Simulation summary

Task: estimate the r2SCAN meta-GGA result for In<sub>2</sub>Ba<sub>3</sub>O<sub>4</sub>S<sub>2</sub> [I4/mmm, no. 139].
Answer: lattice constant a 4.322 angstrom and lattice constant c 23.71 angstrom